Sc2PdCu(102) in P4/mmm, tetragonal by r2SCAN => work function Φ 3.54 eV
BaCu4As2(11-20) in R-3m, rhombohedral by PBEsol => work function Φ 3.62 eV
HgIn2Te(10-17) in R-3m, rhombohedral by r²SCAN+rVV10 => work function Φ 4.11 eV
Y3BCl3(100) in I4132, cubic by r2SCAN => work function Φ 2.47 eV